DFT results

At the r2SCAN+U shifted to the HSE06 gap level, monoclinic NiNa2F5 (C2/c, no. 15) shows a static refractive index n(0) of 1.49, an optical permittivity ε_opt of 2.22, a refractive index at a wavelength of 589 nm of 1.51, a long-wavelength birefringence of 0.102, a birefringence value (Δn) at λ = 589 nm of 0.113 and an Abbe coefficient of 30.

According to r²SCAN, SrCrIrO6 (P312) has an energy separation to the next valence band of the same spin of 0.00 eV.

According to r2SCAN+rVV10, orthorhombic C14H15NO2 (Aea2, no. 41) has a N 2p PDOS per atom integrated over occupied states of 3.7 and an occupied N 2p band centre relative to the VBM of -6.22 eV.

At the r2SCAN+rVV10 level, trigonal Ba3S5H4 (P-3m1, no. 164) shows an electron density-of-states effective mass of 2.1 m₀, a NC (300 K) of 7.8e+19 cm^-3, a splitting between the lowest and second-lowest conduction bands of 0.52 eV, an effective hole mass of 2.7 m₀, a hole density-of-states effective mass of 3.9 m₀ and an effective density of states in the valence band at 300 K of 2e+20 cm^-3.

According to r2SCAN+rVV10, hexagonal SnFrP (P6_3mc, no. 186) has an electron density-of-states effective mass of 0.18 m₀, a NC (300 K) of 1.9e+18 cm^-3, a splitting between the lowest and second-lowest conduction bands of 0.53 eV, an effective hole mass of 0.32 m₀, a hole density-of-states effective mass of 0.96 m₀ and an effective density of states in the valence band at 300 K of 2.4e+19 cm^-3.

According to r²SCAN, Mn5Al (Cmmm) has a g(EF) of 0.63 per eV per atom.

At the r²SCAN level, orthorhombic AlAu2 (Pnma, no. 62) shows a CIE 1976 lightness of 89, an a* of -1, a b* of 0.00 and a colour coordinate C* (CIELAB) of 1.

According to r²SCAN, monoclinic Ga2AuSr8 (Cm, no. 8) has a ħω_p of 1.35 eV, an RMS Fermi velocity of 2.26 ×10⁵ m/s, a ρλ of 67.3 ×10⁻¹⁶ Ω m², a lowest free-carrier plasma energy of 1.24 eV, a highest plasma frequency ωp in any direction of 1.44 eV and a figure of merit ρλ along the optimal transport axis of 58.4 ×10⁻¹⁶ Ω m².